Calculated properties

[DFT-r2SCAN] SnPd2BaSb (space group P21/m): atomic volume = 24.4 Å³ per atom
[DFT-HSE06] UCuGe (space group P-6m2), (11-20) surface, 6.1 Å film (remark: doubtful: it includes the strain energy of another functional's geometry): specific surface energy = 1.56 J/m^2
[r2SCAN+rVV10] NiTa2O6 (space group P42/mnm), Ti substituting for Ni, 1 in 4: substitution energy E_sub = -3.35 eV
[DFT-r2SCAN] AgAuMn (space group I4mm): net spin moment = 1.38 μB per atom
[DFT-r2SCAN] Pt2RuSc3 (10-10) surface (space group P-3m1), 15.8 Å slab: average nearest-neighbour interatomic distance = 2.718 angstrom, slab thickness between the outermost nuclei = 14.50 angstrom, minimum atomic pair distance r_min = 2.587 angstrom
[r2SCAN+SOC] BiCoLa3 (space group R-3m): density of states N(E) averaged over approximately EF ± 0.4 eV = 0.882 states/eV per atom
[DFT-HSE06] PtMn3N (space group P-4m2), neutral missing Pt atom, calculated in a cell of 40 atoms: net spin magnetization integrated over the cell = 0.732 μ_B, maximum atom-resolved spin moment = 3.574 μ_B
[DFT-PBEsol] SnPt3Ca2 (space group R-3m), Pt-site Al, 1 out of 12: substitution energy E_sub = 0.39 eV
[B3PW91] Ni4MgO8 (space group R-3m), O-site Se (3-fold site), 1 out of 16 (remark: not the ground state): calculated widest band gap in the vicinity of the Fermi level = 1.731 eV, calculated HOMO-LUMO gap = 1.731 eV, net spin magnetization integrated over the cell = 4 μ_B, maximum atom-resolved spin moment = 1.697 μ_B
[WC] Be2MgP2 (11-20) surface (space group P-3m1), 9.1 Å slab (remark: doubtful: it includes the strain energy of another functional's geometry): specific surface energy = 1.17 J/m^2
[Hartree-Fock] wolframite-type MoNiO4, Mo-site Ta, 1 out of 4 (remark: doubtful): net spin magnetization integrated over the cell = 7 μ_B
[r2SCAN+D4] MgH6Cu3O6Cl2 (space group P-3m1), O-site F, 1 out of 18 (remark: doubtful: it includes the strain energy of another functional's geometry): substitution energy E_sub = 0.05 eV
[DFT-r2SCAN] MoRuGe4 (space group P21/m), (010) surface, 5.2 Å film: average nearest-neighbour interatomic distance = 2.526 angstrom, slab thickness between the outermost nuclei = 3.830 angstrom, minimum atomic pair distance r_min = 2.454 angstrom
[HISS] IrCeSr2O6 (space group P21/c): net spin moment = 0.10 μB per atom
[DFT-HSE06] SnCdSb2, (110)-oriented film, about 14 Å thick, with arsenic in place of the outermost antimony: CBM depth below vacuum = 4.24 eV
[MS1] ordered PtSSe0.5Te0.5 (space group P3m1), Te-site Sb (site 2 of 2), 1 out of 6 (remark: doubtful: it includes the strain energy of another functional's geometry): substitution energy E_sub = 0.16 eV